First-principles data

## lithium copper oxide Li3Cu3O4 (Cmmm, orthorhombic)
r²SCAN linear response, mean field results
T_N^MFA (linear response): 379 K

## rubidium cobalt oxide RbCoO2 (I-42d, tetragonal), transition: Néel
r²SCAN linear response results
T_N^MFA (linear response): 1247 K
linear-response Curie–Weiss temperature ΘCW: -1179 K
linear-response magnon bandwidth W: 194 meV
magnon velocity from linear response: 59.4 km/s

## iron osmium oxide FeOsO4 (I41md, tetragonal), transition: Néel
r²SCAN+U linear response results
T_N^MFA (linear response): 751 K

## barium strontium osmium oxide Ba2Sr2Os2O9 (P321, trigonal), transition: Néel
r²SCAN linear response results
T_N^MFA (linear response): 688 K
linear-response Curie–Weiss temperature ΘCW: -876 K
linear-response magnon bandwidth W: 132 meV
magnon velocity from linear response: 47.8 km/s

## barium strontium technetium oxide BaSrTc2O6 (Fm-3m, cubic), transition: Néel
r²SCAN linear response results
T_N^MFA (linear response): 1218 K
linear-response Curie–Weiss temperature ΘCW: -1068 K
linear-response magnon bandwidth W: 259 meV
magnon velocity from linear response: 90.5 km/s

## KFeS2 (C2/c)
r²SCAN linear response, mean field results
T_N^MFA (linear response): 1998 K

## lanthanum actinium iron oxide LaAc3Fe4O12 (R32, rhombohedral)
r²SCAN linear response, mean field results
T_N^MFA (linear response): 954 K

## rubidium cobalt iron oxide RbCoFe3O7 (P3, trigonal)
r²SCAN linear response, mean field results
T_N^MFA (linear response): 1624 K

## manganese arsenide Mn3As2 (Pmc21, orthorhombic), transition: Néel
r²SCAN linear response results
T_N^MFA (linear response): 1175 K
linear-response Curie–Weiss temperature ΘCW: -1718 K
linear-response magnon bandwidth W: 198 meV
magnon velocity from linear response: 46.5 km/s

## barium manganese nitride BaMn2N2 (I4/mmm, tetragonal), transition: Néel
r²SCAN linear response results
T_N^MFA (linear response): 2428 K
linear-response Curie–Weiss temperature ΘCW: -4053 K
linear-response magnon bandwidth W: 319 meV
magnon velocity from linear response: 80.9 km/s

## barium cobalt oxide Ba3Co3O8 (P21, monoclinic), transition: Néel
r²SCAN+U linear response results
T_N^MFA (linear response): 762 K
linear-response Curie–Weiss temperature ΘCW: -665 K
linear-response magnon bandwidth W: 124 meV
magnon velocity from linear response: 27.4 km/s

## LaNiO2 (P4/mmm)
r²SCAN linear response, mean field results
T_N^MFA (linear response): 352 K

## lanthanum molybdenum oxide LaMoO3 (R-3c, rhombohedral)
r²SCAN linear response, mean field results
T_N^MFA (linear response): 811 K

## MgV2Te2Se (Ama2, orthorhombic)
r²SCAN linear response, mean field results
T_N^MFA (linear response): 543 K

## MnNbAsO2 (Ama2, orthorhombic), transition: Néel
PBE+U linear response, mean field results
T_N^MFA (linear response): 911 K

## cesium nickel manganese chloride Cs2NiMnCl6 (P4/mmm, tetragonal)
r²SCAN linear response, mean field results
T_N^MFA (linear response): 410 K

## BaFe2OSe2 (Pmmn, orthorhombic), transition: Néel
r²SCAN linear response, mean field results
T_N^MFA (linear response): 746 K

## titanium chloride TiCl2 (C2/c, monoclinic)
r²SCAN linear response, mean field results
T_N^MFA (linear response): 543 K

## CsFeOSe (Ima2, orthorhombic), transition: Néel
r²SCAN linear response results
T_N^MFA (linear response): 1701 K
linear-response Curie–Weiss temperature ΘCW: -1610 K
linear-response magnon bandwidth W: 203 meV
magnon velocity from linear response: 74.3 km/s

## BaMnFeOSe2 (P21/m), transition: Néel
r²SCAN linear response, mean field results
T_N^MFA (linear response): 751 K

## lithium manganese nitride Li2MnN2 (Ibam, orthorhombic)
r²SCAN linear response, mean field results
T_N^MFA (linear response): 1716 K

## Fe2SeS (P4mm, tetragonal), transition: Néel
r²SCAN linear response, mean field results
T_N^MFA (linear response): 588 K

## Nd2CrN2S (Pmmn, orthorhombic)
r²SCAN linear response, mean field results
T_N^MFA (linear response): 1039 K

## InVCl2F2 (P4/mmm, tetragonal)
r²SCAN linear response, mean field results
T_N^MFA (linear response): 89 K

## IrO2F2 (Cc, monoclinic), transition: Néel
r²SCAN linear response results
T_N^MFA (linear response): 518 K
linear-response Curie–Weiss temperature ΘCW: -525 K
linear-response magnon bandwidth W: 135 meV
magnon velocity from linear response: 54.1 km/s

## Mn3Se2S (Cmcm, orthorhombic), transition: Néel
r²SCAN linear response, mean field results
T_N^MFA (linear response): 657 K

## cesium ruthenium fluoride CsRuF3 (P4/mmm, tetragonal)
r²SCAN linear response, mean field results
T_N^MFA (linear response): 668 K

## K2CuCd2O2(CO3)2 (Cmce)
r²SCAN linear response, mean field results
T_N^MFA (linear response): 461 K

## Sr3V2H2O5 (Immm, orthorhombic)
r²SCAN linear response, mean field results
T_N^MFA (linear response): 578 K

## lithium iron nitride Li2FeN2 (Ibam, orthorhombic)
r²SCAN linear response, mean field results
T_N^MFA (linear response): 1907 K

## rock-salt CoO (Fm-3m, cubic)
r²SCAN linear response, mean field results
T_N^MFA (linear response): 504 K

## MgVICl3 (C2/m)
r²SCAN linear response, mean field results
T_N^MFA (linear response): 106 K